First-principles data

Crystal & System & Method & Remark & Thermochemical threshold energy at 0 K [eV] \\
\hline
the gas-phase dissociative electron attachment e⁻ + TiCl(OMe) → TiCl + OCH3⁻ & - & CCSD(T)//ωB97X-D3(BJ) & not checked against measurements & 3.57 \\
gas-phase dissociative ionization e⁻ + n-C4H10 → CH3CHCH2CH3⁺ + H + 2 e⁻ & parent molecule: butane & PBE0-D3(BJ)//ωB97X-D3(BJ) & - & 11.17 \\
gas-phase dissociative ionization e⁻ + GeHMe3 → GeHMe2 + CH3⁺ + 2 e⁻ & - & r2SCAN-D4//ωB97X-D3(BJ) & not checked against measurements & 13.29 \\
gas-phase dissociative ionization e⁻ + GaMe2(NMe2) → GaMe2 + NMe2⁺ + 2 e⁻ & - & B2GP-PLYP-D3(BJ)//ωB97X-D3(BJ) & not checked against measurements; a ground state's spin is unsure; the ion is taken intact, though it has a lower isomer & 12.29 \\
the gas-phase dissociative electron attachment e⁻ + AlCl(OiPr) → AlCl + OiPr⁻ & - & PBE0-D3(BJ)//ωB97X-D3(BJ) & not checked against measurements & 1.21 \\
loss of F⁻ from WOF4 on gas-phase electron attachment to leave neutral WOF3 & - & PBE0-D3(BJ)//ωB97X-D3(BJ) & not checked against measurements & 2.23 \\
appearance of H⁺ from gaseous CHCl3 under electron impact (co-products: CCl3 + 2 e⁻) & - & ωB97M-V//ωB97X-D3(BJ) & - & 17.40 \\
gas-phase ion-pair formation e⁻ + TiCl3(OPh) → TiCl3⁻ + OPh⁺ + e⁻ & - & ωB97M-V//ωB97X-D3(BJ) & not checked against measurements; far from the other functionals & 9.42 \\
gas-phase ion-pair formation e⁻ + SnCl3(NEtMe) → SnCl2(NEtMe)⁺ + Cl⁻ + e⁻ & - & B2GP-PLYP-D3(BJ)//ωB97X-D3(BJ) & not checked against measurements & 7.58 \\
gas-phase dissociative electron attachment e⁻ + EtCOMe → CH3CH2C(O)CH2 + H⁻ & parent molecule: 2-butanone & CCSD(T)//ωB97X-D3(BJ) & not checked against measurements & 3.38 \\
gas-phase dissociative electron attachment e⁻ + BF3(py) → BF2(py)⁻ + F & py: pyridine & B2GP-PLYP-D3(BJ)//ωB97X-D3(BJ) & not checked against measurements & 5.36 \\
Cl-loss channel forming CuH⁻ in DEA to gaseous CuHCl & - & CCSD(T)//ωB97X-D3(BJ) & not checked against measurements & 1.98 \\
the gas-phase dissociative ionization e⁻ + ZnMe(NiPr2) → Zn(NiPr2) + CH3⁺ + 2 e⁻ & - & ωB97M-V//ωB97X-D3(BJ) & not checked against measurements & 13.05 \\
the gas-phase dissociative electron attachment e⁻ + HOI → OH⁻ + I & - & PBE0-D3(BJ)//ωB97X-D3(BJ) & not checked against measurements & 0.37 \\
the gas-phase dissociative electron attachment e⁻ + BCl2(NCO) → BCl(NCO)⁻ + Cl & - & r2SCAN-D4//ωB97X-D3(BJ) & not checked against measurements & 3.90 \\
gas-phase dissociative electron attachment e⁻ + dmap → (CH3)2NCH2CHO + CH3⁻ & parent molecule: 1-dimethylamino-2-propoxyl radical & CCSD(T)//ωB97X-D3(BJ) & not checked against measurements & 0.30 \\